r2SCAN run on HgMgS2 (P3m1) finished: effective longitudinal optical phonon frequency = 30 meV
r²SCAN+rVV10 and r²SCAN run on InBa3S4Cl (I4/mcm) finished: effective longitudinal optical phonon frequency = 24 meV
r2SCAN run on Hf(CN2)2 (hafnium carbodiimide) (Pbcn) finished: effective longitudinal optical phonon frequency = 69 meV
r2SCAN run on ZnCdS2 (P3m1) finished: effective longitudinal optical phonon frequency = 39 meV
r2SCAN run on AlGaN2 (P3m1) finished: effective longitudinal optical phonon frequency = 101 meV
r2SCAN run on Ga2AuCuO4 (P-6m2) finished: effective longitudinal optical phonon frequency = 69 meV
r2SCAN run on BiYO4 (P2/c) finished: effective longitudinal optical phonon frequency = 51 meV
r²SCAN+rVV10 and r²SCAN run on PrRbS2 (R-3m) finished: effective longitudinal optical phonon frequency = 34 meV
r²SCAN+rVV10 and r²SCAN run on AlC4N2H4Br3 (C2/c) finished: effective longitudinal optical phonon frequency = 32 meV
r²SCAN+rVV10 and r²SCAN run on GaInAsP (R3m) finished: effective longitudinal optical phonon frequency = 36 meV
r2SCAN run on CdBeSe2 (Pmn21) finished: effective longitudinal optical phonon frequency = 34 meV
r²SCAN+rVV10 and r²SCAN run on AlPSe3S (P1) finished: effective longitudinal optical phonon frequency = 37 meV